crystal & space group & system & method & remark & result \\
\hline
ordered Ba$_{0.5}$Sr$_{1.5}$Cu$_2$O$_3$ & #1 & - & DFT-PBEsol & - & formation energy from the elements -1.74 eV/atom \\
AgBS$_2$(001) & #15 & 6.9 Å film & hybrid DFT (HSE06) & - & valence band maximum below the vacuum level 6.95 eV \\
PbFCl-type cerium(III) oxychloride(100) & #129 & 4.0 Å film & DFT (r2SCAN) & - & maximum spin magnetic moment on a single atom 0.974 μ_B \\
Mo$_2$N$_3$(010) & #8 & 4.3 Å film & DFT (r2SCAN) & - & surface energy γ 2.49 J m-2 \\
ScPdIn$_2$(110) & #12 & 9.0 Å film & HSE12 & - & mean density of states in a window of roughly ±0.2 eV centred on E$_F$ 0.413 states/eV per atom \\
Ta$_5$Mo$_4$Pt(110) & #123 & 6.8 Å film & PET-OMAD-S (machine-learned potential) & - & surface energy γ 2.79 J m-2 \\
Be$_2$CdZn$_2$Se$_5$ & #160 & neutral Se$_\text{i}$ center, 40-atom cell, from the pure elements & DFT (r2SCAN) & - & E$_f$ 1.94 eV \\
monoclinic InVO4 & C2/m & Te substituting for In (site 1 of 2), 12.5% Te & hybrid DFT (HSE06) & - & lattice constant a 10.19 Å; unit-cell edge length b 9.601 Å; c 7.015 Å; average bond length at the dopant site (6 nearest neighbors) 2.328 Å; change in cell volume per atom 1.259 % \\
TiSn$_3$S$_2$Se$_6$ & #156 & neutral Se$_\text{S}$ center (site 2 of 2), 36-atom cell, from the pure elements & DFT (LDA) & doubtful: it includes the strain energy of another functional's geometry & E$_f$ 0.19 eV \\
Na$_5$Co$_2$S$_4$Br & #44 & Te$_\text{S}$ center, 1 in 12 & DFT-PBEsol & - & total spin moment per cell 0.000 μ_B; maximum spin magnetic moment on a single atom 1.745 μ_B \\
MgRh$_2$Ni & #119 & neutral N$_\text{i}$ center, 32-atom cell & DFT-PBEsol & doubtful: the average over energy may be far from the value at the Fermi level itself, and can even change the other way & mean density of states in a window of roughly ±0.4 eV centred on E$_F$ 1.071 states/eV per atom \\
CrRuIrGa(110) & #216 & 10.5 Å film & BEEF-vdW & not the ground state; doubtful: it includes the strain energy of another functional's geometry & surface energy γ 2.22 J m-2 \\
KAlS2 & C2 & neutral S vacancy (4-fold site), 32-atom cell & DFT (r2SCAN) & - & mean outward NN displacement Δr around the defect -0.196 Å; largest displacement of a host atom 0.622 Å \\
Ag$_4$GaSn & #12 & neutral B$_\text{i}$ center, 24-atom cell, from the pure elements & DFT (r2SCAN) & - & E$_f$ 1.90 eV \\
CoTi2Ge2 & P4/mbm & (100) surface, 12.1 Å film & DFT (r2SCAN) & - & surface energy γ 1.86 J m-2 \\
ordered Ga$_{0.75}$Al$_{0.25}$As$_{0.5}$Sb$_{0.5}$(010) & #8 & 10.5 Å film & BEEF-vdW & - & calculated smallest valence-to-conduction band gap at the same k-point 0.570 eV \\